- Ni-Al compound Ni$_2$Al$_3$ in P-3m1, nitrogen interstitial defect, another low-lying configuration, nitrogen surrounded by 4 aluminum and 1 nickel atoms, 1.58 Å from the nearest nickel position in the pristine host: r2SCAN (remark: rough, from a coarse k-mesh) V$_{rel}$ 7.1 Å³
- reconstructed bare β-Si$_3$N$_4$(0001), one impact of a neutral 35 eV Ar atom, along the normal, targeting a point 0.1 Å from the highest Si, on a line 0.10 Å from Si 0.6 Å below the top and 1.66 Å from N at the top, slab at 0 K, depths under the host's highest atom (negative = above): r2SCAN molecular dynamics (remark: one trajectory, not a mean) E$_k$(slab) after 50.3 fs 10.42 eV, E$_k$(slab) after 70.6 fs 7.93 eV, E$_k$(slab) after 90.8 fs 8.78 eV, E$_k$(slab) after 110 fs 11.17 eV, E$_k$(slab) after 151.1 fs 10.42 eV, E$_k$(slab) after 276.4 fs 4.64 eV